- elementary step Ir(CH₂CHCH)(CO)₃* + * → Ir(CO)₃* + CH₂CHCH* on Ir(211): harmonic transition-state theory on optB88-vdW//rev-vdW-DF2 (remark: the same calculation in rev-vdW-DF2 missed its lab check on barriers) base-10 logarithm of the forward reaction rate constant in s⁻¹ at 200 °C 10.5, base-10 logarithm of the forward reaction rate constant in s⁻¹ at 300 °C 10.9, base-10 logarithm of the forward reaction rate constant in s⁻¹ at 400 °C 11.1, log10 of the reverse rate coefficient in s⁻¹ per surface site at 300 °C, for unit coverages of the reacting species -2.4
- the reaction HCOOH* + F* → HCOO* + HF* on Rh(111) precovered with 9.9 F per nm², 1.01 nm² cell: harmonic transition-state theory on r²SCAN+rVV10//rev-vdW-DF2 (remark: the same calculation in rev-vdW-DF2 missed its lab check on clean surfaces' barriers; only an estimate, as no saddle converged; the slab's lower magnetic state isn't used) log10 of the forward rate constant in site⁻¹ s⁻¹ at 200 °C and unit coverages 6.8, log10 of the forward rate constant in site⁻¹ s⁻¹ at 300 °C and unit coverages 7.7, log10 of the forward rate constant in site⁻¹ s⁻¹ at 400 °C and unit coverages 8.4
- decomposition of surface-bound RuOF₄ to surface-bound RuOF₃ and F on Ru(0001) with 7.9 coadsorbed NH per nm², 1.02 nm² cell: harmonic transition-state theory on RPBE//rev-vdW-DF2 (remark: the layer rearranges into a higher form than its reference, and a lower one may exist; the barrier may be too high, as the path starts above the reactants' lowest state; may be too fast, as any rise to the separated fragments isn't counted) base-10 logarithm of the forward reaction rate constant in s⁻¹ at 200 °C 6.4, base-10 logarithm of the forward reaction rate constant in s⁻¹ at 300 °C 7.6, base-10 logarithm of the forward reaction rate constant in s⁻¹ at 400 °C 8.4